Within RPBE//r²SCAN+rVV10, the reaction HCl(g) → HCl(surface, split or whole) on 4H-SiC(0001̄) surface with every top C atom bearing one H, once 3.1 HCl/nm² have been adsorbed (0.98 nm² cell) (remark: r2SCAN+rVV10 missed its lab check on metals; a rebuilt layer, which a real surface needn't reach; on the hexagonally stacked one of this polytype's two terraces) is found to have a cumulative average reaction energy up to this coverage, starting from zero of -0.25 eV and an avg. reaction energy, initial coverage 2.0 nm⁻², final coverage as stated of -0.64 eV.